Within r2SCAN+D3(BJ), YI (No. 164) is found to have a lowest zone-center optical phonon frequency (negative if imaginary) of 27.22 cm-1. Within SevenNet-0 (machine-learned potential), SrSi2 (P4132) (+2.25% biaxial strain in the (001) plane, other dimensions held) is found to have a lowest zone-center optical phonon frequency (negative if imaginary) of 33.51 cm-1. ordered MgS0.2Te0.8 (No. 139) was studied in PET-MAD-S 1.6 (machine-learned potential), where its lowest zone-center optical phonon frequency (negative if imaginary) equals -125.6 cm-1. Within PET-OMAD-S (machine-learned potential), ordered Si0.5Ge0.5 (No. 156) (+3.6% (0001) biaxial strain, out-of-plane dimension fixed) is found to have a lowest zone-center optical phonon frequency (negative if imaginary) of 65.00 cm-1. Within PBE, La4MnOS6 (No. 186) (remark: not the ground state) is found to have a lowest zone-center optical phonon frequency (negative if imaginary) of 27.51 cm-1. Within PBE, Li3LaPAs (No. 156) is found to have a lowest zone-center optical phonon frequency (negative if imaginary) of 105.5 cm-1. WTeO6 (No. 148) (biaxially strained by +2% in the (0001) plane) was studied in PBE, where its lowest zone-center optical phonon frequency (negative if imaginary) equals 138.6 cm-1, its orientationally averaged electronic relative permittivity εr,∞ equals 5.996 and its long-wavelength index of refraction (isotropic average) equals 2.449. Within PBE, a freestanding sheet of HfO2 (isotropic in-plane strain of +1.2%) is found to have a lowest zone-center optical phonon frequency (negative if imaginary) of 249.9 cm-1.